## Rb₂AgVS₄ in Fddd
DFT (PBEsol) results
formation energy: -1.0 eV/atom

## 3R-CuGaO₂
r2SCAN+rVV10 results
remark: the highest polar mode's
TO phonon at Γ: 630 cm⁻¹